Computed values

claudetite (arsenic(III) oxide) (P21/c) by r2SCAN+D3 -> barrier to sliding 5.00 meV/Å², barrier to sliding, at the harder gap if there are two 5.00 meV/Å²